First-principles data

methylated amorphous SiO2 with 2.8 Si-CH3/nm² and 1.4 OH/nm² (model of SiOCH), reaction O-H* + MoCl5 → O-MoCl4* + HCl at a full inhibitor layer of acetic acid (bound by AcOH + OH* → C2H3O2* + H2O; 0.7 per nm²), A = 1.45 nm² per cell by r²SCAN+rVV10 (remark: not checked against measurements; one patch of a glass that a learned potential made; the slab may have a lower form) -> TS energy relative to separated reactants 1.63 eV, activation barrier from the adsorbed state 2.13 eV, transition-state energy difference between the inhibited and uninhibited surfaces (inhibited − uninhibited, each at its best site) 1.78 eV, final-state energy with products adsorbed, relative to reactants at infinite separation -0.17 eV, ΔE, separated reactants → separated products 0.17 eV
W (110), bare, reaction HfCp2Me2 → Hf(C5H5)2Me* + Me* (HfCp2Me2 = bis(cyclopentadienyl)dimethylhafnium) at a full inhibitor layer of trimethoxy(propyl)silane (bound by Si(nPr)(OMe)3 → SiC5H13O2* + CH2O* + ½ H2; 2.0 per nm²), less one molecule per cell,, A = 1.48 nm² per cell by rev-vdW-DF2//r²SCAN+rVV10 (remark: not checked against measurements; from a constrained structure, not a true saddle; the reference layer relaxed to a lower form; the true top may be higher) -> TS energy relative to separated reactants -0.13 eV, activation barrier from the adsorbed state 1.41 eV, transition-state energy difference between the inhibited and uninhibited surfaces (inhibited − uninhibited, each at its best site) 1.75 eV
Ru (0001), bare, reaction [C3H9OSi]* + Hf(NMe2)4 → NMe2* + [C3H9OSi]Hf(NMe2)3* (Hf(NMe2)4 = tetrakis(dimethylamido)hafnium) at a full inhibitor layer of methoxytrimethylsilane (bound by SiMe3(OMe) → SiC4H11O* + ½ H2; 2.5 per nm²), less one molecule per cell,, A = 1.57 nm² per cell by r²SCAN+rVV10 (remark: not checked against measurements; from a constrained structure, not a true saddle) -> TS energy relative to separated reactants -0.02 eV, activation barrier from the adsorbed state 1.65 eV
non-crystalline HfO2 with 6.7 surface OH groups per square nanometer, reaction O-H* + HfCp2Cl2 → O-Hf(C5H5)Cl2* + CpH (HfCp2Cl2 = dichlorobis(cyclopentadienyl)hafnium) at a full inhibitor layer of aniline (bound by aniline + OH* → C6H6N* + H2O; 4.2 per nm²), less one molecule per cell,, A = 1.19 nm² per cell by ωB97M-V//r²SCAN+rVV10 (remark: not checked against measurements; from a constrained structure, not a true saddle; one patch of a glass that a learned potential made) -> TS energy relative to separated reactants 1.32 eV, activation barrier from the adsorbed state 2.42 eV, transition-state energy difference between the inhibited and uninhibited surfaces (inhibited − uninhibited, each at its best site) 1.98 eV
amorphous Si3N4 with 4.3 NH2 and 4.3 NH per nm², reaction FC6H4NH2 → C6H5FN* + H* (by N-H scission, opening one of the surface's Si-N bonds), 1.16 nm² cell by r²SCAN+rVV10 (remark: this method missed its lab check on barriers; a lower path may exist; its edge-sharing tetrahedra may be unusually reactive; one patch of a glass that a learned potential made; the slab has a lower form) -> TS energy relative to separated reactants 0.67 eV
amorphous Al2O3 with 7.2 OH per nm², reaction O-H* + AlMe2(OiPr) → O-AlMe(OiPr)* + CH4 (AlMe2(OiPr) = isopropoxodimethylaluminium) at a full inhibitor layer of bis(dimethylamino)dimethylsilane (bound by SiMe2(NMe2)2 + H* → SiC4H12N* + C2H7N; 1.8 per nm²), less one molecule per cell,, 1.11 nm² cell by optB88-vdW//r²SCAN+rVV10 (remark: not checked against measurements; one patch of a glass that a learned potential made; the slab has a lower form) -> TS energy relative to separated reactants -1.91 eV, activation barrier from the adsorbed state 0.62 eV, transition-state energy difference between the inhibited and uninhibited surfaces (inhibited − uninhibited, each at its best site) -0.09 eV, final-state energy with products adsorbed, relative to reactants at infinite separation -3.56 eV, ΔE, separated reactants → separated products -3.31 eV
bare Pt(111), reaction MoO2Cl2 → MoO2Cl* + Cl* at a full inhibitor layer of (dimethylamino)trimethylsilane (bound by SiMe3(NMe2) → SiC5H14N* + ½ H2; 1.8 per nm²), less one molecule per cell,, 1.67 nm² cell by r²SCAN+rVV10 (remark: not checked against measurements; an unconfirmed saddle) -> TS energy relative to separated reactants -2.02 eV, transition-state energy difference between the inhibited and uninhibited surfaces (inhibited − uninhibited, each at its best site) -0.42 eV
clean TiN(100), reaction MoO2Br2 → MoO2Br* + Br* at a full inhibitor layer of butanethiol (bound by BuSH → C4H9S* + ½ H2; 5.6 per nm²), A = 1.78 nm² per cell by rev-vdW-DF2//r²SCAN+rVV10 (remark: not checked against measurements; from a constrained structure, not a true saddle; other bonds change too; the inhibitors move aside, over an unknown barrier; the reference layer relaxed to a lower form; the top may be a constrained point on the way into the layer) -> TS energy relative to separated reactants 1.27 eV, transition-state energy difference between the inhibited and uninhibited surfaces (inhibited − uninhibited, each at its best site) 4.75 eV
Cu (111), bare, reaction Hf(OiPr)4 → C12H27HfO4* + H* (by C-H scission; Hf(OiPr)4 = tetraisopropoxohafnium) at a full inhibitor layer of aniline (bound by aniline → C6H6N* + ½ H2; 5.4 per nm²), A = 1.48 nm² per cell by optB88-vdW//r²SCAN+rVV10 (remark: not checked against measurements; a higher saddle may lie on the way; a surface atom is drawn up, over an unknown barrier; an unconfirmed saddle; the inhibitors move aside, over an unknown barrier) -> TS energy relative to separated reactants 1.33 eV, activation barrier from the adsorbed state 2.44 eV, transition-state energy difference between the inhibited and uninhibited surfaces (inhibited − uninhibited, each at its best site) 2.03 eV